First-principles data

When Mg<sub>8</sub>TiSn<sub>7</sub>N<sub>16</sub> (space group P1) is calculated with r²SCAN, the formation energy is -0.6 eV/atom.
When the (100) surface of Cs2BrCl5 (space group P21/m) is calculated with r²SCAN+rVV10, the surface energy is 0.2 J/m2.
We ran AMSET without the carriers' screening of phonons (r²SCAN's bands fitted to HSE06's, with spin-orbit coupling) on ordered Cd<sub>0.5</sub>Zn<sub>0.5</sub>Sb (space group P2<sub>1</sub>/c) and found that its mobility of holes at 600 K by AMSET is 190 cm²/(V s), its peak power factor with holes at 600 K by AMSET is 31.5 μW/(cm K²), its Seebeck coefficient with 10¹⁹ holes per cm³ at 600 K by AMSET is 278 μV/K, its peak figure of merit with holes at 600 K for an assumed lattice is 0.99, its mobility of holes at 600 K by AMSET along the second-best axis is 165 cm²/(V s) and its rate at which polar phonons scatter holes in the pure crystal at 600 K is 32.6 per ps.
When Zr<sub>10</sub>Al<sub>9</sub>C<sub>16</sub> (space group P6<sub>3</sub>mc) is calculated with r²SCAN, the volume is 12 Å³/atom.
As measured, ZnAl2S4 (Fd-3m) has a band gap of 3.42 eV (spinel). We ran HSE06 on ZnAl2S4 (space group Fd-3m) and found that its calculated band gap is 3.5 eV.
We ran r²SCAN on Ti<sub>2</sub>PoO<sub>6</sub> (10-1) (space group C2/m) and found that its ionization energy is 6.3 eV.
When CuRhO<sub>2</sub> (space group P6<sub>3</sub>/mmc) is calculated with HSE06, the lattice thermal conductivity along a at 300 K by the Boltzmann equation in HSE06 is 110.15 W/(m K), the lattice thermal conductivity along b at 300 K by the Boltzmann equation in HSE06 is 110.15 W/(m K), the lattice thermal conductivity along c at 300 K by the Boltzmann equation in HSE06 is 90.00 W/(m K), the free path beyond which half of the heat is carried at 300 K by the Boltzmann equation in HSE06 is 162.3 nm, the mean lattice thermal conductivity with one isotope of each element at 300 K by the Boltzmann equation in HSE06 is 108.81 W/(m K) and the share of the heat-carrying phonons' scattering that is by four-phonon collisions at 300 K by the Boltzmann equation in HSE06 is 7.0 %.
When the (110) surface of Li5Cd4SnSb3 (space group P-42m) is calculated with r²SCAN, the surface energy is 0.5 J/m2.
We ran r²SCAN+rVV10 on Rb<sub>2</sub>Cu<sub>3</sub>Se<sub>3</sub> (space group Cmcm) and found that its contrast of the reflectance between polarisations at 633 nm is 12 points.
When V<sub>2</sub>CoNi (space group P4/mmm) (start: r²SCAN) is calculated with G0W0 from r²SCAN, the lifetime of electrons at 2 eV by G0W0 is 4.9 fs, the inelastic mean free path of electrons at 2 eV by G0W0 is 1.5 nm, the lifetime of holes at 2 eV by G0W0 is 4.4 fs, the inelastic mean free path of holes at 2 eV by G0W0 is 1.1 nm and the inelastic mean free path of electrons at 5 eV by G0W0 is 0.9 nm.
We ran r²SCAN on TlMgGa4O8 (space group F-43m) and found that its density is 6.63 g/cm³, its energy above competing phases is 127 meV/atom, its cohesive energy is 4.63 eV/atom and its states at Fermi level is 0.14 per eV per atom.
When Cs<sub>3</sub>WPTe<sub>3</sub> (space group Pnma) is calculated with r²SCAN+rVV10, the density is 4.86 g/cm³ and the cohesive energy is 3.46 eV/atom.
When Ba<sub>3</sub>Pb<sub>3</sub>TiNb<sub>4</sub>O<sub>18</sub> (space group R3m) is calculated with HSE06, the volume is 14 Å³/atom.
When zinc carbodiimide (110) (space group Cmc2<sub>1</sub>) is calculated with r²SCAN, the surface energy is 0.5 J/m2.
When CuCd<sub>2</sub>GaTe<sub>4</sub> (space group I-42m) is calculated with HSE06+D3, the net magnetic moment is 0.0 μB/atom.
We ran HSE06 on Rb<sub>4</sub>Ga<sub>4</sub>Ge<sub>19</sub> (space group P-43n) and found that its calculated least direct gap is 1.22 eV.
We ran r²SCAN+rVV10 on Ga7AsN8 (space group Cm) and found that its calculated least direct gap is 2.31 eV.
When Hf<sub>4</sub>TeO<sub>11</sub> (space group P-1) is calculated with HSE06, the calculated band gap is 4.2 eV.
We ran r²SCAN on Sr<sub>7</sub>LaPt<sub>2</sub> (space group R-3m) and found that its width of the hyperbolic range of photon energy is 0.00 eV, its chroma C* is 20, its lightness L* is 77, its redness a* is -4, its yellowness b* is 20 and its least plasma energy over polarisations is 1.41 eV.
When ordered Nb<sub>3</sub>Sn<sub>0.25</sub>Ge<sub>0.75</sub> (space group Fm-3) is calculated with r²SCAN, the formation energy is -0.3 eV/atom.
We ran r²SCAN+rVV10 on NaSrCu<sub>2</sub>Sb<sub>2</sub> (0001) (space group P-3m1) and found that its work function is 2.9 eV.
We ran r²SCAN+U on Cu<sub>2</sub>MgTiO<sub>4</sub> (space group C2/m) and found that its volume is 11 Å³/atom.
We ran r²SCAN on scandium trialuminide (space group I4/mmm) and found that its resistivity at 300 K of a square wire 8 nm wide in r2SCAN, with any correction for spin-orbit coupling is 27.0 μΩ cm, its Drude lifetime of the electrons at 300 K in r2SCAN, with any correction for spin-orbit coupling is 15.0 fs, its phonon-limited resistivity at 77 K by Ziman's formula in r2SCAN, with any correction for spin-orbit coupling is 1.18 μΩ cm, its plasma energy in r2SCAN, with any correction for spin-orbit coupling is 4.99 eV, its rise of the phonon-limited resistivity with temperature at 300 K in r2SCAN, with any correction for spin-orbit coupling is 0.399 % per K and its ratio of the highest to the lowest resistivity by direction in r2SCAN, with any correction for spin-orbit coupling is 1.17.
We ran phonons at Γ and the response to a field (r²SCAN+rVV10) on Te<sub>8</sub>S (space group C2) (temperature: 300, bands: hse06, carriers: holes, doping: 19) and found that its static permittivity, as AMSET was given it is 35.1 and its polar phonon's effective energy is 12 meV.
When Ta2WOs (space group Fm-3m) is calculated with r²SCAN, the formation energy is -0.4 eV/atom.
When In<sub>4</sub>O<sub>5</sub>(NO<sub>3</sub>)<sub>2</sub> (space group C2) is calculated with r²SCAN+rVV10, the volume is 13 Å³/atom.
When BiNbO4 (space group Pnna) is calculated with HSE06, the formation energy is -2.1 eV/atom.
We ran r²SCAN on chalcopyrite BeSiAs<sub>2</sub> (space group I-42d) and found that its formation energy is -0.3 eV/atom.
When La<sub>2</sub>NdTe<sub>3</sub> (space group P-62m) is calculated with r²SCAN, the contrast of the reflectance between polarisations at 633 nm is 0 points and the redness a* less yellowness b* is 8.0.
We ran r²SCAN on MgTaNb<sub>2</sub>O<sub>3</sub> (space group P4/mmm) and found that its density is 8.79 g/cm³, its energy above competing phases is 513 meV/atom, its cohesive energy is 6.06 eV/atom and its states at Fermi level is 0.43 per eV per atom.
We ran G0W0 from r²SCAN on ZnAl<sub>2</sub>Ge (space group P4/mmm) and found that its lifetime of electrons at 2 eV by G0W0 is 12.8 fs, its inelastic mean free path of electrons at 2 eV by G0W0 is 20.1 nm, its inelastic mean free path of electrons at 5 eV by G0W0 is 4.1 nm, its lifetime of holes at 2 eV by G0W0 is 11.5 fs and its inelastic mean free path of holes at 2 eV by G0W0 is 16.3 nm.
When GeAsH (space group P3m1) is calculated with r²SCAN+rVV10 with independent particles and HSE06's gap, where absorption reaches 1 per μm (remark: by direct transitions alone, 0.28 eV above the indirect gap), the photon energy at which absorption reaches 1 per μm is 2.51 eV.